Al1 O4 Si1 Tl1 (space group P2₁/c, no. 14), (010) face by band alignment (HSE06, as a correction to r²SCAN) -> E_CBM − E_CBM(InP) at the HSE06 level 1.31 eV, valence-band discontinuity ΔEv seen by holes from InP (HSE06 hybrid functional) 2.16 eV, minimum carrier injection barrier from InP at the lowest-energy surface in HSE06 1.31 eV
ilmenite-type MgSnO₃, (112̄0) face, against: InP by band alignment (HSE06, as a correction to r²SCAN) -> E_CBM − E_CBM(InP) at the HSE06 level -0.24 eV, valence-band discontinuity ΔEv seen by holes from InP (HSE06 hybrid functional) 3.40 eV, HSE06 limiting barrier height for carriers from InP -0.24 eV
Fe1 Gd3 O6 (space group Cmc2₁, no. 36), (110) face by band alignment (HSE06, as a correction to r²SCAN) -> E_CBM − E_CBM(InP) at the HSE06 level 2.65 eV, valence-band discontinuity ΔEv seen by holes from InP (HSE06 hybrid functional) 0.35 eV, minimum carrier injection barrier from InP at the lowest-energy surface in HSE06 0.35 eV
Mg1 O3 Pb1 (space group R3c, no. 161), (112̄0) face by band alignment (HSE06, as a correction to r²SCAN) -> E_CBM − E_CBM(InP) at the HSE06 level -1.81 eV, valence-band discontinuity ΔEv seen by holes from InP (HSE06 hybrid functional) 2.52 eV, minimum carrier injection barrier from InP at the lowest-energy surface in HSE06 -1.81 eV
Fe1 Nd1 O3 (space group Pnma, no. 62), (100) face by band alignment (HSE06, as a correction to r²SCAN) (remark: 4f levels left out) -> E_CBM − E_CBM(InP) at the HSE06 level 1.12 eV, valence-band discontinuity ΔEv seen by holes from InP (HSE06 hybrid functional) 1.15 eV, minimum carrier injection barrier from InP at the lowest-energy surface in HSE06 1.12 eV
O4 Sn1 Zr1 (space group P2/c, no. 13), (111) face, against: InP by band alignment (HSE06, as a correction to r²SCAN) (remark: about 0.4 eV more on a face of like energy) -> E_CBM − E_CBM(InP) at the HSE06 level 0.99 eV, minimum carrier injection barrier from InP at the lowest-energy surface in HSE06 0.99 eV
Bi2Ti4O11 (space group C2/m), (110) surface by band alignment (HSE06, as a correction to r²SCAN) -> E_CBM − E_CBM(InP) at the HSE06 level 0.95 eV, valence-band discontinuity ΔEv seen by holes from InP (HSE06 hybrid functional) 1.27 eV, minimum carrier injection barrier from InP at the lowest-energy surface in HSE06 0.95 eV
cubic BaSnO₃, (100) face by band alignment (HSE06, as a correction to r²SCAN) (remark: from the mean of two faces 2.0 eV apart) -> E_CBM − E_CBM(InP) at the HSE06 level 1.06 eV, valence-band discontinuity ΔEv seen by holes from InP (HSE06 hybrid functional) 0.09 eV, minimum carrier injection barrier from InP at the lowest-energy surface in HSE06 0.09 eV